Formula	Symmetry	Method	Result
hafnium zirconium nitride HfZr2N3	P-3m1, #164	PET-OMat-S (machine-learned potential)	c44 161.9 GPa; Voigt-Reuss-Hill Poisson ratio ν_VRH 0.268; polycrystalline longitudinal sound velocity 6.685 km s⁻¹; aggregate shear-wave velocity V_S 3.762 km s⁻¹; Debye temperature derived from elastic moduli 544.6 K
Ru2Co4PtGe2Si2	P3m1	MACE-MPA-0 (machine-learned potential)	c44 37.75 GPa; highest zone-center phonon frequency of the computed cell 356.7 1/cm; Voigt-Reuss-Hill Poisson ratio ν_VRH 0.387; polycrystalline longitudinal sound velocity 5.189 km s⁻¹; aggregate shear-wave velocity V_S 2.232 km s⁻¹; Debye temperature derived from elastic moduli 316.6 K